First-principles data

Cu3V4Te8 in R3m; DFT-r2SCAN; absolute value of the spin moment μ_S at the Te site (SOC included) 0.10 Bohr magnetons; total spin moment (SOC included) 8.12 μB per formula unit
monoclinic La₃NiPt₈ in #8; DFT-r2SCAN; absolute value of the spin moment μ_S at the Ni site (SOC included) 0.89 Bohr magnetons
tetragonal Ta₂MnRh in #123; DFT-r2SCAN; absolute value of the spin moment μ_S at the Ta site (SOC included) 0.18 Bohr magnetons; absolute value of the spin moment μ_S at the Mn site (SOC included) 3.28 Bohr magnetons; total spin moment (SOC included) 2.59 μB per formula unit
tetragonal Tl₂CrCl₅ in #123; r2SCAN+U+rVV10; absolute value of the spin moment μ_S at the Cr site (SOC included) 2.71 Bohr magnetons
orthorhombic Fe₂RhPt₅ in #55; DFT-r2SCAN; absolute value of the spin moment μ_S at the Fe site (SOC included) 3.54 Bohr magnetons; absolute value of the spin moment μ_S at the Rh site (SOC included) 0.85 Bohr magnetons; absolute value of the spin moment μ_S at the Pt site (SOC included) 0.41 Bohr magnetons; total spin moment (SOC included) 9.67 μB per formula unit
trigonal TaVCSe₂ in #156; r2SCAN+rVV10; absolute value of the spin moment μ_S at the V site (SOC included) 0.26 Bohr magnetons
PtCrSbO6 in P42nm; r2SCAN+U; absolute value of the spin moment μ_S at the Cr site (SOC included) 2.41 Bohr magnetons
tetragonal TlOsO₄ in #88; DFT-r2SCAN; absolute value of the spin moment μ_S at the Os site (SOC included) 0.28 Bohr magnetons
orthorhombic La₃PtO₇ in #63; DFT-r2SCAN; absolute value of the spin moment μ_S at the Pt site (SOC included) 0.16 Bohr magnetons; total spin moment (SOC included) 0.52 μB per formula unit
monoclinic Li₃Ce₂ThSe₆ in #12; DFT-r2SCAN; absolute value of the spin moment μ_S at the Ce site (SOC included) 1.07 Bohr magnetons
cubic CmPd₃ in #221; DFT-r2SCAN; magnitude of the Cm spin magnetic moment with spin-orbit coupling 6.58 Bohr magnetons
tetragonal UAu₂Sn in #139; DFT-r2SCAN; absolute value of the spin moment μ_S at the U site (SOC included) 2.31 Bohr magnetons
rhombohedral CsIrF₆ in #148; DFT-r2SCAN; absolute value of the spin moment μ_S at the Ir site (SOC included) 0.78 Bohr magnetons
monoclinic Rb₃PuO₄ in #13; DFT-r2SCAN; absolute value of the spin moment μ_S at the Pu site (SOC included) 2.55 Bohr magnetons
tetragonal K₂Eu₂BiSb in #99; r2SCAN+rVV10; absolute value of the spin moment μ_S at the Eu site (SOC included) 6.88 Bohr magnetons; total spin moment (SOC included) 13.97 μB per formula unit
orthorhombic Y₂Fe₂RhIr₂B₄ in #69; DFT-r2SCAN; absolute value of the spin moment μ_S at the Fe site (SOC included) 2.26 Bohr magnetons